DFT results

* YBr<sub>4</sub> (No. 12): r2SCAN+rVV10 shifted to the HSE06 gap direct optical absorption onset E<sub>onset</sub> at 1 μm⁻¹ 3.37 eV, calculated E<sub>onset</sub> − E<sub>g</sub> 0.03 eV, direct optical absorption onset E<sub>onset</sub> at 10 μm⁻¹ 4.81 eV, direct optical absorption coefficient α at λ = 589 nm 0.00 per μm, ideal solar cell efficiency η (thickness L = 0.5 μm, direct absorption) 1.1 %